Calculated properties

Nb3C (Immm) by r²SCAN -> density of electronic states g(E) within roughly 0.2 eV on either side of the Fermi level 0.632 states/eV per atom, average electron speed at the Fermi level 3.604 10⁵ m/s, direction-averaged Drude plasma frequency 4.074 eV, ρ_0λ averaged over transport directions 12.45 10⁻¹⁶ Ω m²
yttrium platinum phosphide (Y2PtP) (Amm2) by LDA -> density of electronic states g(E) within roughly 0.2 eV on either side of the Fermi level 0.516 states/eV per atom, average electron speed at the Fermi level 3.835 10⁵ m/s
ZnTaPt2 intermetallic (Pmm2) by r²SCAN -> density of electronic states g(E) within roughly 0.2 eV on either side of the Fermi level 0.534 states/eV per atom, average electron speed at the Fermi level 5.026 10⁵ m/s, direction-averaged Drude plasma frequency 5.351 eV, ρ_0λ averaged over transport directions 10.03 10⁻¹⁶ Ω m²
Ta4CuAu2 intermetallic (Cmmm) by HSE06 -> density of electronic states g(E) within roughly 0.2 eV on either side of the Fermi level 0.520 states/eV per atom, isotropic shear modulus μ (Hill approximation) 102.4 GPa, modulus of elasticity (Hill average) 264.1 GPa, polycrystalline Poisson's ratio ν (Hill average) 0.289, longitudinal wave speed c_L in a polycrystal 4.555 km/s, S-wave velocity of the polycrystalline material 2.480 km/s
MnMo4 (R-3m) by WC (remark: not the ground state) -> density of electronic states g(E) within roughly 0.2 eV on either side of the Fermi level 1.060 states/eV per atom, spin polarization near E_F 43.57 %, largest single-site spin moment (m_max) 2.266 Bohr magnetons
Zn3Ag intermetallic (Cmmm) by r²SCAN -> density of electronic states g(E) within roughly 0.2 eV on either side of the Fermi level 0.239 states/eV per atom, average electron speed at the Fermi level 11.30 10⁵ m/s
magnesium vanadium germanide (MgVGe) (P4/nmm), external pressure of 2 GPa by vdW-DF3-opt1 -> density of electronic states g(E) within roughly 0.2 eV on either side of the Fermi level 0.519 states/eV per atom
InNdOSe2 (P4/nmm) by mTASK -> density of electronic states g(E) within roughly 0.2 eV on either side of the Fermi level 0.875 states/eV per atom, spin polarization near E_F 93.96 %, largest single-site spin moment (m_max) 2.900 Bohr magnetons
Ta3Nb4 intermetallic (I4/mmm), -2.4% biaxial (001) strain at constant perpendicular cell length by r²SCAN+SOC -> density of electronic states g(E) within roughly 0.2 eV on either side of the Fermi level 1.348 states/eV per atom, strain-induced change in total energy 27.53 meV atom⁻¹, mean in-plane normal stress in the tension-positive convention -10.70 GPa
Ir2PdSi2 (P4/mbm), on the lattice of Co2PdSi2 by HSE06 -> density of electronic states g(E) within roughly 0.2 eV on either side of the Fermi level 0.218 states/eV per atom
lanthanum platinum germanide (La2PtGe3) (Imm2), constrained to the La2PtSi3 lattice by GGA-PBEsol -> density of electronic states g(E) within roughly 0.2 eV on either side of the Fermi level 0.449 states/eV per atom
CaGa3Al intermetallic (I4mm) by r²SCAN+D4 -> density of electronic states g(E) within roughly 0.2 eV on either side of the Fermi level 0.171 states/eV per atom